Calculated properties

Q: What does HSE06 give for YMgZn11 [P1] (far pair)?
A: The density of states N(E) averaged over approximately EF ± 0.4 eV is 0.197 states/eV per atom.

Q: What does TM give for D03 Cu₃Al?
A: The density of states N(E) averaged over approximately EF ± 0.4 eV is 0.277 states/eV per atom.

Task: estimate the rev-vdW-DF2 result for a Ti_Zr center (13-fold site) in monoclinic Zr₅Ru [#12] (substituted fraction x = 1/30).
Answer: density of states N(E) averaged over approximately EF ± 0.4 eV 1.169 states/eV per atom

Q: What does r2SCAN+SOC give for a Ta_W center in monoclinic WP₂ [#12] (substituted fraction x = 1/12)?
A: The density of states N(E) averaged over approximately EF ± 0.4 eV is 0.320 states/eV per atom.